Computed values

Formula, Space group, Case, Functional, E_vac − E_CBM [eV]
MgSnGe2O6, C2/c, "(001)-oriented surface, 10.7 Å film", DFT (PBEsol), 3.5
barium scandium gold sulfide BaScAuS3, Cmcm, "(110)-oriented surface, 7.6 Å film", DFT (PBEsol), 3.4